[rev-vdW-DF2] amorphous SiO2 with 4.1 OH per nm², band of the N-C stretch of CH3 bonded to N (mixed with the N-C stretch of CH2 bonded to C and N; skeletal bend at Hf bonded to three N and O; the highest in wavenumber of 3 such; one mode per cell) at the reacting site after the step O-H* + Hf(NEtMe)4 → O-Hf(NEtMe)3* + HNEtMe, 1.5 nm² cell (remark: one small patch, and a learned potential made the glass; the product may have lower forms): mean length of the stretching bonds = 1.451 Å
[DFT-PBEsol] bare silicon (001) surface with a 2×1 reconstruction, band of the Ge-H stretch of GeH bonded to three Si (one mode per cell) at the reacting site after the step AsH3(g) → AsH2* + H* (at neighbouring atoms of two dimers in one row (bare Si and bare Ge)), in-plane cell area of 2.4 nm² (remark: the product may have lower forms): mean length of the stretching bonds = 1.543 Å